Computed values

[Fe(CH2O2)(OH)(H2O)4]²⁺ complex in water, octahedral, sextet, ligand bound by 1 carboxyl O, protonated at carboxyl O; ligand, in any protonation state: formate; ωB97M-V/SMD//B3LYP-D4 with no outer waters; ligand carboxyl O–Fe Wiberg bond order: 0.24; Fe-OH bond order (Wiberg): 0.58; WBI_min(Fe–OH2): 0.18; WBI_max(Fe–OH₂): 0.23
aqueous [Fe(C2H3O2)(H2O)5]⁺, octahedral, quintet, ligand bound by 1 carboxyl O; ligand, in any protonation state: acetate; ωB97M-V/SMD//B3LYP-D4 with no outer waters; ligand carboxyl O–Fe Wiberg bond order: 0.24; Fe–O(water) Wiberg bond order: 0.15
[Fe(C2H3O2)(H2O)5]²⁺ complex in water, octahedral, sextet, ligand bound by 1 carboxyl O; ligand, in any protonation state: acetate; ωB97M-V/SMD//B3LYP-D4 with no outer waters; ligand carboxyl O–Fe Wiberg bond order: 0.47; WBI_min(Fe–OH2): 0.21; WBI_max(Fe–OH₂): 0.28